Computed values

Within r²SCAN, the (001) face of PaNTe (P4/nmm) is found to have a surface energy of 0.1 J m-2. Within r²SCAN, the (041) surface of ScNiAl2 (Cmcm) (no spin) is found to have a surface energy of 1.8 J m-2. The (100) face of Cs3Zn3BiP2 (Cmcm) was studied in r²SCAN, where its surface energy equals 0.3 J m-2. Within r2SCAN+rVV10, the (411) face of As4S6 (diarsenic trisulfide) (Fd-3m) is found to have a surface energy of 0.1 J m-2. Within r²SCAN, the (210) face of Hf3MoN4 (Pm-3m) is found to have a surface energy of 2.1 J m-2. The (001) face of MgZnSnO4 (P4_122) was studied in r²SCAN (remark: may be polar), where its surface energy equals 1.8 J m-2. Within r2SCAN+rVV10, the (11-1) face of PbCdBr4 (P2/c) is found to have a surface energy of 0.2 J m-2. Within r2SCAN+U, the (102) face of Mg2Ni2Ta2O9 (Pbcn) is found to have a surface energy of 1.4 J m-2. Within r²SCAN, the (001) face of SrLa2Ga2O7 (I4/mmm) is found to have a surface energy of 1.1 J m-2. Within r²SCAN, the (102) face of SnTe (tin monotelluride) (Pnma) is found to have a surface energy of 0.2 J m-2. The (011) face of Co2GeSe (Pmc2_1) was studied in r2SCAN+rVV10, where its surface energy equals 1.2 J m-2. The (114) face of Si2BP (I-42d) was studied in r²SCAN (remark: may be polar), where its surface energy equals 1.8 J m-2. The (01-12) face of La4O4TeS (P-3m1) was studied in r²SCAN, where its surface energy equals 0.5 J m-2. Within r2SCAN+rVV10, the (11-23) face of LaTaC2 (R-3m) is found to have a surface energy of 1.2 J m-2. Within r²SCAN, the (11-20) face of Al4SiCN4 (R3m) is found to have a surface energy of 2.6 J m-2. Within r²SCAN, the (10-11) face of La3CuSnS7 (P6_3) (remark: may be polar) is found to have a surface energy of 0.7 J m-2. Within r²SCAN, the (100) face of Zr6AlGe (Fm-3m) is found to have a surface energy of 1.7 J m-2. The (011) face of BiRuS (Pbca) was studied in r²SCAN, where its surface energy equals 1.1 J m-2. Within r²SCAN, the (101) face of Ag2CdSiSe2S2 (C2) is found to have a surface energy of 0.4 J m-2. The (111) face of ScPt7 (Fm-3m) was studied in r²SCAN, where its surface energy equals 1.6 J m-2. The (11-26) face of Cd7Te6S (R3m) was studied in r²SCAN, where its surface energy equals 0.3 J m-2. Within r²SCAN, the (112) face of Ba4Mg4SbAs3F4 (P4mm) is found to have a surface energy of 0.5 J m-2. The (104) face of AgHgCdTe3 (P-1) was studied in r2SCAN+rVV10, where its surface energy equals 0.4 J m-2. Within r2SCAN+U, the (12-1) face of BeV2O4 (P2_1/c) (remark: may be polar) is found to have a surface energy of 1.8 J m-2.